First-principles data

- wurtzite AlN [P63mc], vacancy of Al next to interstitial H, charge 0, spin 1, about Cs symmetry, nucleus: Al with 4 N at 1.87 to 1.89 Å, 1.87 Å from the atom with the most spin, mean of 2 alike, the higher in isotropic coupling's size of 2 such: r2SCAN on HSE06 geometries ²⁷Al quadrupolar coupling constant 2.47 MHz, site spin magnetisation (Voronoi-cell integration) -0.002 electrons
- α-Al2O3, In_{Al} defect, charge +1, spin 1/2, about C1 symmetry, nucleus: Al with 6 O at 1.85 to 1.97 Å, 3.33 Å from the atom with the most spin: DD-PBE0 on HSE06 geometries (remark: the sign means little, as η is near 1) ²⁷Al quadrupolar coupling constant -2.29 MHz